First-principles data

Calculations on an O atom (bonded to 2 In and 2 Zn; 3.78 Å from the defect) at an O vacancy (charge 0; the missing O was bonded to 1 In, 1 Ga and 2 Zn; nearest metals Ga at 1.5 Å, In at 1.9 Å, Zn at 2.2 Å, Zn at 2.5 Å and In at 3.5 Å) in amorphous InGaZnO4 (cooled at 270 K/ps) with r2SCAN (remark: not checked against measurements; a learned potential made the glass; with the core hole its sign may differ) yield an initial-state O 1s core-level binding energy shift relative to the O average in the defect-free film of 0.11 eV and an initial-state O 1s core-level binding energy shift relative to the same atom in the defect-free structure of -0.03 eV.